DFT results

SiGe etching by aqueous OH⁻ plus N(CH₃)₄⁺ (cluster SiH₃-GeH₃, Si-Ge bond broken) (3 further explicit waters, etchant at 1 mol/L, its parts already together, associative path) was studied in ωB97M-V/SMD//B3LYP-D4 (remark: this method missed its lab check), where its electronic energy change on forming the reactant complex from the isolated reactants equals -23.1 kJ/mol, its electronic energy of TS1 (Si–O bond formation) relative to the isolated reactants equals -15.9 kJ/mol, its relative electronic energy of the first intermediate (adduct, separated reactants = 0) equals -41.7 kJ/mol, its INT2 electronic energy relative to infinitely separated reactants (bond broken, new substituent on the central atom) equals -56.6 kJ/mol, its third-step (H transfer) transition-state electronic energy relative to the reactants at infinite separation equals -32.2 kJ/mol and its electronic energy of the exit-channel complex relative to the separated-reactant asymptote equals -115.6 kJ/mol.
the Si-H bond of Si(SiH₃)F₂-H, a cluster model of Si, cleaved in water by HF with H₃O⁺ (3 further explicit waters, etchant at 1 mol/L, its parts already together, associative path) was studied in ωB97M-V/SMD//B3LYP-D4 (remark: this method missed its lab check), where its electronic energy change on forming the reactant complex from the isolated reactants equals -27.0 kJ/mol, its E_elec rel. to isolated reactants (TS1, Si-F formation/H transfer) equals -25.3 kJ/mol, its Eel(adduct intermediate) − Eel(separated reactants) equals -37.3 kJ/mol, its ΔEel(TS2, Si–H cleavage + H transfer) vs. separated reactants equals 12.0 kJ/mol and its electronic energy of the exit-channel complex relative to the separated-reactant asymptote equals -115.3 kJ/mol.